DFT results

According to DD-PBE0 on HSE06 geometries, a H–N defect pair (Hᵢ–N(O)) in hexagonal La₂O₃ (charge -1, spin 1/2, on the O site with 6 La at a mean 2.73 Å, about C3v symmetry, nucleus: La with 7 O at 2.30 to 2.78 Å, 4.6 Å from the atom with the most spin, mean of 3 alike) (remark: hardly checked against measurements for such a metal; this charge is never the stable one; the orbital term is left out, and may be large; the isotropic part lacks core polarization) has an isotropic HFCC for lanthanum-139 of 16.8 MHz and a ¹³⁹La dipolar hyperfine term A_dip (A∥ = A_iso + 2A_dip) of -0.30 MHz.